Calculated properties

Cl-saturated Ge(111) (one Cl bonded to each top Ge atom) after 9.6 Cl per nm² has been adsorbed, reaction 1/2 Cl2(g) → Cl(surface), simulation cell with a 1.25 nm² cross-section parallel to the surface by HSE06//r2SCAN+rVV10 (remark: r2SCAN+rVV10 missed its lab check on metals; a rebuilt layer, which a real surface needn't reach) => mean reaction energy (from zero up to this coverage) -1.03 eV, mean reaction energy (from 6.4 per nm² up to this coverage) -1.20 eV
hydroxylated α-Al2O3(1-102), with 4.1 terminal OH and 4.1 bridging OH per nm², after replacing 8.2 OH per nm² by Cl, reaction OH(surface) + HCl(g) → Cl(surface) + H2O(g), simulation cell with a 1.22 nm² cross-section parallel to the surface by rev-vdW-DF2//r2SCAN+rVV10 (remark: not checked against measurements; a rebuilt layer, which a real surface needn't reach; the starting surface has a lower form) => mean reaction energy (from zero up to this coverage) 0.27 eV, mean reaction energy (from 5.8 per nm² up to this coverage) 0.76 eV
initially bare Si(111), with adatoms and rest atoms (2×2), after adsorbing 15.6 Cl per nm², reaction 1/2 Cl2(g) → Cl(surface), 1.53 nm² cell by HSE06//r2SCAN+rVV10 (remark: r2SCAN+rVV10 missed its lab check on metals; a rebuilt layer, which a real surface needn't reach) => mean reaction energy (from zero up to this coverage) -1.85 eV, mean reaction energy (from 11.7 per nm² up to this coverage) -0.86 eV
F/HfN(100) with 29.4 F atoms nm⁻² adsorbed on the originally clean surface, reaction 1/2 F2(g) → F(surface), simulation cell with a 0.81 nm² cross-section parallel to the surface by RPBE//r2SCAN+rVV10 (remark: not checked against measurements; a rebuilt layer, which a real surface needn't reach; the slab may be too thin) => mean reaction energy (from zero up to this coverage) -3.82 eV, mean reaction energy (from 19.6 per nm² up to this coverage) -2.64 eV
S-covered (15.3 per nm²) rearranged C54-TiSi₂(001), starting from the bare surface, reaction 1/2 S2(g) → S(surface), simulation cell with a 1.57 nm² cross-section parallel to the surface by RPBE//r2SCAN+rVV10 (remark: not checked against measurements; a rebuilt layer, which a real surface needn't reach) => mean reaction energy (from zero up to this coverage) -1.56 eV, mean reaction energy (from 11.5 per nm² up to this coverage) -1.27 eV
originally bare (010) face of alpha-MoO₃ after uptake of 10.8 HCl molecules per square nanometer, reaction HCl(g) → HCl(surface, split or whole), simulation cell with a 1.29 nm² cross-section parallel to the surface by rev-vdW-DF2//r2SCAN+rVV10 (remark: not checked against measurements; a rebuilt layer, which a real surface needn't reach; the slab may be too thin) => mean reaction energy (from zero up to this coverage) -0.36 eV, mean reaction energy (from 7.0 per nm² up to this coverage) -0.33 eV
initially clean Nb(110) after adsorption of 13.0 Br atoms per nm², reaction Br(g) → Br(surface), simulation cell with a 0.92 nm² cross-section parallel to the surface by RPBE//r2SCAN+rVV10 (remark: r2SCAN+rVV10 missed its lab check; a rebuilt layer, which a real surface needn't reach) => mean reaction energy (from zero up to this coverage) -2.81 eV
initially clean Ru(101̄0) after adsorption of 2.2 I atoms per nm², reaction 1/2 I2(g) → I(surface), simulation cell with a 0.92 nm² cross-section parallel to the surface by rev-vdW-DF2//r2SCAN+rVV10 (remark: r2SCAN+rVV10 missed its lab check; r2SCAN+rVV10's magnetism here may be an artefact) => mean reaction energy (from zero up to this coverage) -2.44 eV, mean reaction energy (from 1.1 per nm² up to this coverage) -2.48 eV
GaN(101̄0):OH,H (one OH per top Ga, one H per top N) + 8.1 HF nm⁻², reaction HF(g) → HF(surface, split or whole), simulation cell with a 0.99 nm² cross-section parallel to the surface by rev-vdW-DF2//r2SCAN+rVV10 (remark: not checked against measurements; a rebuilt layer, which a real surface needn't reach) => mean reaction energy (from zero up to this coverage) -1.02 eV, mean reaction energy (from 6.1 per nm² up to this coverage) -0.97 eV
initially bare Si-Co-Si-trilayer-terminated CoSi₂(111) after adsorption of 8.2 N per nm², reaction 1/2 N2(g) → N(surface), simulation cell with a 1.10 nm² cross-section parallel to the surface by r2SCAN+rVV10 (remark: not checked against measurements; a rebuilt layer, which a real surface needn't reach) => mean reaction energy (from zero up to this coverage) -1.14 eV, mean reaction energy (from 3.6 per nm² up to this coverage) -1.65 eV
initially clean Ag(100) after adsorption of 18.1 F atoms per nm², reaction HF(g) → F(surface) + 1/2 H2(g), simulation cell with a 1.33 nm² cross-section parallel to the surface by rev-vdW-DF2//r2SCAN+rVV10 (remark: r2SCAN+rVV10 missed its lab check; a rebuilt layer, which a real surface needn't reach) => mean reaction energy (from zero up to this coverage) 0.42 eV
4H-SiC(0001̄) slab whose top C atoms each carry one H, after adsorbing 2.0 O per nm², reaction O(g) → O(surface), simulation cell with a 0.98 nm² cross-section parallel to the surface by HSE06//r2SCAN+rVV10 (remark: r2SCAN+rVV10 missed its lab check on metals; a rebuilt layer, which a real surface needn't reach; on the hexagonally stacked one of this polytype's two terraces) => mean reaction energy (from zero up to this coverage) -4.68 eV
initially bare tetragonal SrTiO3(001), TiO2-ended, after adsorbing 0.8 HF per nm², reaction HF(g) → HF(surface, split or whole), 1.21 nm² cell by RPBE//r2SCAN+rVV10 (remark: not checked against measurements) => mean reaction energy (from zero up to this coverage) -1.62 eV
initially clean Co(0001) after adsorption of 4.8 Cl atoms per nm², reaction 1/2 Cl2(g) → Cl(surface), simulation cell with a 0.63 nm² cross-section parallel to the surface by r2SCAN+rVV10 (remark: this method missed its lab check) => mean reaction energy (from zero up to this coverage) -2.67 eV, mean reaction energy (from 1.6 per nm² up to this coverage) -2.65 eV
initially bare VN(100), after replacing 3.0 N per nm² by 3 Cl each, reaction N(surface) + 3 HCl(g) → 3 Cl(surface) + NH3(g), 0.67 nm² cell by rev-vdW-DF2//r2SCAN+rVV10 (remark: not checked against measurements; a rebuilt layer, which a real surface needn't reach; its electronic state is in doubt) => mean reaction energy (from zero up to this coverage) -2.32 eV, mean reaction energy (from 1.5 per nm² up to this coverage) -2.34 eV
initially clean Pd(111) after adsorption of 15.3 F atoms per nm², reaction F(g) → F(surface), simulation cell with a 0.79 nm² cross-section parallel to the surface by r2SCAN+rVV10 (remark: this method missed its lab check; a rebuilt layer, which a real surface needn't reach; its electronic state is in doubt; r2SCAN+rVV10's magnetism here may be an artefact) => mean reaction energy (from zero up to this coverage) -3.09 eV
Si₀.₅Ge₀.₅(100)-(2×1), with one H on each dimer atom, after adsorbing 4.9 HCl per nm², reaction HCl(g) → HCl(surface, split or whole), simulation cell with a 1.23 nm² cross-section parallel to the surface by RPA@PBEsol//r2SCAN+rVV10 (remark: r2SCAN+rVV10 missed its lab check on metals; a rebuilt layer, which a real surface needn't reach; one random arrangement of the alloy) => mean reaction energy (from zero up to this coverage) -0.77 eV
initially clean Ir(111) after adsorption of 15.7 O atoms per nm², reaction 1/2 O2(g) → O(surface), simulation cell with a 0.76 nm² cross-section parallel to the surface by RPBE//r2SCAN+rVV10 (remark: r2SCAN+rVV10 missed its lab check; a rebuilt layer, which a real surface needn't reach) => mean reaction energy (from zero up to this coverage) -0.77 eV, mean reaction energy (from 11.8 per nm² up to this coverage) -0.23 eV
O/ZrN(100) with 7.2 O atoms nm⁻² adsorbed on the originally clean surface, reaction 1/2 O2(g) → O(surface), simulation cell with a 0.84 nm² cross-section parallel to the surface by RPBE//r2SCAN+rVV10 (remark: not checked against measurements; a rebuilt layer, which a real surface needn't reach; the slab may be too thin) => mean reaction energy (from zero up to this coverage) -3.72 eV, mean reaction energy (from 4.8 per nm² up to this coverage) -3.67 eV
SiO₂(0001) (α-quartz, initially bare, Si-O-Si terminated) after O → 2 Cl substitution at 7.0 sites/nm², reaction O(surface) + Cl2(g) → 2 Cl(surface) + 1/2 O2(g), simulation cell with a 1.44 nm² cross-section parallel to the surface by rev-vdW-DF2//r2SCAN+rVV10 (remark: not checked against measurements; a rebuilt layer, which a real surface needn't reach) => mean reaction energy (from zero up to this coverage) 0.60 eV
(010) face of orthorhombic NiSi (Pnma, b shortest), initially bare, with sulfur adsorbed at an areal density of 7.1 atoms nm⁻², reaction 1/2 S2(g) → S(surface), simulation cell with a 1.13 nm² cross-section parallel to the surface by r2SCAN+rVV10 (remark: not checked against measurements; a rebuilt layer, which a real surface needn't reach; the starting surface has a lower form) => mean reaction energy (from zero up to this coverage) -2.51 eV, mean reaction energy (from 3.5 per nm² up to this coverage) -2.18 eV
initially bare rutile GeO2(110), after adsorbing 8.4 HF per nm², reaction HF(g) → HF(surface, split or whole), 1.07 nm² cell by HSE06//r2SCAN+rVV10 (remark: not checked against measurements; sensitive to the slab's thickness) => mean reaction energy (from zero up to this coverage) -1.08 eV, mean reaction energy (from 5.6 per nm² up to this coverage) -0.56 eV
initially clean m-WO₃(001) after O → 2 Br exchange at 0.9 O sites per nm², reaction O(surface) + Br2(g) → 2 Br(surface) + 1/2 O2(g), simulation cell with a 1.08 nm² cross-section parallel to the surface by HSE06//r2SCAN+rVV10 (remark: not checked against measurements) => mean reaction energy (from zero up to this coverage) 1.57 eV